{"formula": "gaseous ZrMeF2", "case": "name: difluoro(methyl)zirconium", "xc": "ωB97X-D3(BJ)", "stockholder (Hirshfeld) charge on Zr [e]": 0.78, "sum of Hirshfeld atomic charges over the CH3 ligand [e]": -0.20, "Hirshfeld charge on each F atom [e]": -0.29, "Hirshfeld ρ_s(Zr)": 0.96, "Hirshfeld spin on the Me ligand": 0.02, "Hirshfeld spin population per F atom": 0.01}
{"formula": "gaseous Zr(NEtMe)⁺", "case": "triplet, rearranged, cation of: (ethylmethylamido)zirconium", "xc": "ωB97X-D3(BJ)", "stockholder (Hirshfeld) charge on Zr [e]": 0.83, "Hirshfeld ρ_s(Zr)": 1.92}
{"formula": "gaseous ZrCl4(OH2)⁻", "case": "doublet, anion of: aquatetrachlorozirconium", "xc": "ωB97X-D3(BJ)", "stockholder (Hirshfeld) charge on Zr [e]": 0.32, "algebraically smallest Hirshfeld charge of an individual chlorine atom [e]": -0.36, "most positive Hirshfeld charge on a single Cl atom [e]": -0.33, "Hirshfeld charge on the aqua ligand [e]": 0.08, "Hirshfeld ρ_s(Zr)": 0.82, "minimum Hirshfeld spin population on any Cl atom": 0.02}
{"formula": "gaseous ZrCpCl2⁻", "case": "triplet, anion of: dichloro(cyclopentadienyl)zirconium", "xc": "ωB97X-D3(BJ)", "remark": "a ground state's spin is unsure", "stockholder (Hirshfeld) charge on Zr [e]": 0.20, "sum of Hirshfeld atomic charges over the C5H5 ligand [e]": -0.40, "Hirshfeld charge on each Cl atom [e]": -0.40, "Hirshfeld ρ_s(Zr)": 1.49, "Hirshfeld spin population ρ_s(Cp)": 0.40, "Hirshfeld spin population per Cl atom": 0.06}
{"formula": "gaseous ZrMe3", "case": "name: trimethylzirconium", "xc": "ωB97X-D3(BJ)", "stockholder (Hirshfeld) charge on Zr [e]": 0.62, "sum of Hirshfeld atomic charges within each CH3 ligand [e]": -0.21, "Hirshfeld ρ_s(Zr)": 0.94, "Hirshfeld spin population of each methyl group bound to the central atom": 0.02}
{"formula": "gaseous ZrF4⁻", "case": "doublet, anion of: zirconium tetrafluoride", "xc": "ωB97X-D3(BJ)", "stockholder (Hirshfeld) charge on Zr [e]": 0.47, "Hirshfeld charge on each F atom [e]": -0.37, "Hirshfeld ρ_s(Zr)": 0.91, "Hirshfeld spin population per F atom": 0.02}
{"formula": "gaseous ZrCpCl3", "case": "name: trichloro(cyclopentadienyl)zirconium", "xc": "ωB97X-D3(BJ)", "stockholder (Hirshfeld) charge on Zr [e]": 0.54, "sum of Hirshfeld atomic charges over the C5H5 ligand [e]": 0.10, "Hirshfeld charge on each Cl atom [e]": -0.21}
{"formula": "gaseous Zr(NCO)(OMe)3⁺", "case": "doublet, cation of: (isocyanato)trimethoxozirconium", "xc": "ωB97X-D3(BJ)", "stockholder (Hirshfeld) charge on Zr [e]": 0.99, "Hirshfeld charge on the isocyanato ligand [e]": -0.21, "lowest charge on any coordinated methoxy group from Hirshfeld population analysis [e]": -0.07, "highest Hirshfeld charge on a methoxy ligand [e]": 0.37, "Hirshfeld ρ_s(Zr)": 0.01, "Hirshfeld spin population on the isocyanato ligand": 0.00}
{"formula": "gaseous ZrCl4(NMe3)", "case": "name: tetrachloro(trimethylamine)zirconium", "xc": "ωB97X-D3(BJ)", "stockholder (Hirshfeld) charge on Zr [e]": 0.56, "Hirshfeld charge on each Cl atom [e]": -0.19, "Hirshfeld charge on the trimethylamine ligand [e]": 0.21}
{"formula": "gaseous ZrCl3(StBu)⁻", "case": "doublet, anion of: (tert-butanethiolato)trichlorozirconium", "xc": "ωB97X-D3(BJ)", "stockholder (Hirshfeld) charge on Zr [e]": 0.34, "algebraically smallest Hirshfeld charge of an individual chlorine atom [e]": -0.34, "most positive Hirshfeld charge on a single Cl atom [e]": -0.32, "Hirshfeld charge on the tert-butanethiolato ligand [e]": -0.35, "Hirshfeld ρ_s(Zr)": 0.77, "minimum Hirshfeld spin population on any Cl atom": 0.04}
{"formula": "gaseous ZrCpF3", "case": "name: (cyclopentadienyl)trifluorozirconium", "xc": "ωB97X-D3(BJ)", "stockholder (Hirshfeld) charge on Zr [e]": 0.80, "sum of Hirshfeld atomic charges over the C5H5 ligand [e]": 0.06, "Hirshfeld charge on each F atom [e]": -0.28}
{"formula": "gaseous Zr(SiCl3)Cl3⁺", "case": "doublet, rearranged, cation of: trichloro(trichlorosilyl)zirconium", "xc": "ωB97X-D3(BJ)", "stockholder (Hirshfeld) charge on Zr [e]": 0.61, "Hirshfeld ρ_s(Zr)": 0.49}
{"formula": "gaseous ZrCl3(SMe)", "case": "name: trichloro(methanethiolato)zirconium", "xc": "ωB97X-D3(BJ)", "stockholder (Hirshfeld) charge on Zr [e]": 0.57, "algebraically smallest Hirshfeld charge of an individual chlorine atom [e]": -0.18, "most positive Hirshfeld charge on a single Cl atom [e]": -0.16, "Hirshfeld charge on the methanethiolato ligand [e]": -0.04}
{"formula": "gaseous ZrH2Cl2⁺", "case": "doublet, rearranged, cation of: dichlorodihydridozirconium", "xc": "ωB97X-D3(BJ)", "stockholder (Hirshfeld) charge on Zr [e]": 0.94, "algebraically smallest Hirshfeld charge of an individual hydrogen atom [e]": 0.09, "most positive Hirshfeld charge on a single H atom [e]": 0.10, "Hirshfeld charge on each Cl atom [e]": -0.06, "Hirshfeld ρ_s(Zr)": 0.89, "Hirshfeld spin population per H atom": 0.04}
{"formula": "gaseous ZrCp(NH2)3", "case": "name: triamido(cyclopentadienyl)zirconium", "xc": "ωB97X-D3(BJ)", "stockholder (Hirshfeld) charge on Zr [e]": 0.63, "sum of Hirshfeld atomic charges over the C5H5 ligand [e]": -0.02, "Hirshfeld partial charge of each amido group [e]": -0.20}
{"formula": "gaseous ZrF(NMe2)", "case": "name: (dimethylamido)fluorozirconium", "xc": "ωB97X-D3(BJ)", "remark": "a ground state's spin is unsure", "stockholder (Hirshfeld) charge on Zr [e]": 0.46, "stockholder (Hirshfeld) charge on F [e]": -0.31, "q_Hirshfeld(NMe2) [e]": -0.15, "Hirshfeld ρ_s(Zr)": 1.90, "Hirshfeld ρ_s(F)": 0.02, "NMe2 Hirshfeld spin population": 0.08}
{"formula": "gaseous ZrCpMe3", "case": "name: (cyclopentadienyl)trimethylzirconium", "xc": "ωB97X-D3(BJ)", "stockholder (Hirshfeld) charge on Zr [e]": 0.63, "sum of Hirshfeld atomic charges over the C5H5 ligand [e]": 0.01, "sum of Hirshfeld atomic charges within each CH3 ligand [e]": -0.21}
{"formula": "gaseous Zr(OtBu)⁻", "case": "triplet, anion of: (tert-butoxo)zirconium", "xc": "ωB97X-D3(BJ)", "stockholder (Hirshfeld) charge on Zr [e]": -0.63, "net Hirshfeld charge on the OtBu ligand [e]": -0.37, "Hirshfeld ρ_s(Zr)": 1.96, "spin population on t-BuO (Hirshfeld)": 0.04}
{"formula": "gaseous Zr(NMe2)(OH)3", "case": "name: (dimethylamido)trihydroxozirconium", "xc": "ωB97X-D3(BJ)", "stockholder (Hirshfeld) charge on Zr [e]": 0.82, "q_Hirshfeld(NMe2) [e]": -0.14, "Hirshfeld (stockholder) charge on each hydroxo group [e]": -0.23}
{"formula": "gaseous ZrI3⁺", "case": "singlet, cation of: zirconium triiodide", "xc": "ωB97X-D3(BJ)", "stockholder (Hirshfeld) charge on Zr [e]": 0.71, "Hirshfeld charge on each I atom [e]": 0.10}
{"formula": "gaseous Zr(CH2tBu)Cl3⁻", "case": "doublet, anion of: trichloro(neopentyl)zirconium", "xc": "ωB97X-D3(BJ)", "stockholder (Hirshfeld) charge on Zr [e]": 0.38, "Hirshfeld charge on the neopentyl ligand [e]": -0.36, "Hirshfeld charge on each Cl atom [e]": -0.35, "Hirshfeld ρ_s(Zr)": 0.82, "Hirshfeld spin population on the neopentyl ligand": 0.06, "Hirshfeld spin population per Cl atom": 0.04}
{"formula": "gaseous ZrF2Cl⁻", "case": "singlet, anion of: chlorodifluorozirconium", "xc": "ωB97X-D3(BJ)", "stockholder (Hirshfeld) charge on Zr [e]": 0.04, "Hirshfeld charge on each F atom [e]": -0.34, "stockholder (Hirshfeld) charge on Cl [e]": -0.36}
{"formula": "gaseous ZrCl2(NH2)2⁻", "case": "doublet, anion of: diamidodichlorozirconium", "xc": "ωB97X-D3(BJ)", "stockholder (Hirshfeld) charge on Zr [e]": 0.38, "Hirshfeld charge on each Cl atom [e]": -0.39, "Hirshfeld partial charge of each amido group [e]": -0.30, "Hirshfeld ρ_s(Zr)": 0.82, "Hirshfeld spin population per Cl atom": 0.04, "Hirshfeld spin population ρ_s of each NH₂ ligand": 0.06}
{"formula": "gaseous Zr(OEt)3", "case": "name: triethoxozirconium", "xc": "ωB97X-D3(BJ)", "stockholder (Hirshfeld) charge on Zr [e]": 0.64, "Hirshfeld charge on each ethoxo ligand [e]": -0.21, "Hirshfeld ρ_s(Zr)": 0.95, "Hirshfeld spin population on each ethoxo ligand": 0.02}